Formula  Symmetry  Case  Method  Result
ordered Sr₀.₇₅Ca₀.₂₅Se  No. 65  -  r2SCAN+rVV10  RMS atomic displacement (Sr, a axis, 298 K) 0.094 angstrom; b-axis RMS displacement of Sr at 298 K 0.095 angstrom; rms displacement of Sr along c at 298 K 0.094 angstrom; RMS atomic displacement (Ca, a axis, 298 K) 0.101 angstrom; b-axis RMS displacement of Ca at 298 K 0.101 angstrom; rms displacement of Ca along c at 298 K 0.103 angstrom
PtSiS  No. 29  p-type conduction  r2SCAN + spin-orbit coupling  Seebeck coefficient (1e+18 cm⁻³ doping, 900 K) 739 μV/K; Seebeck coefficient (1e+19 cm⁻³ doping, 900 K) 542 μV/K; Seebeck coefficient (1e+20 cm⁻³ doping, 900 K) 346 μV/K; Seebeck coefficient (1e+21 cm⁻³ doping, 900 K) 164 μV/K